Calculated properties

crystal & symmetry & functional & energy of formation [eV/atom] \\
\hline
SrAl$_2$SnO$_6$ & P-3m1 & rev-vdW-DF2 & -2.57 \\
Sr$_4$Au$_3$Sb & I4/mmm & PBEsol & -0.77 \\
ScAl$_6$GaP$_8$ & P3m1 & HSE06 & -0.73 \\
CClN & R3m & LDA & 0.28 \\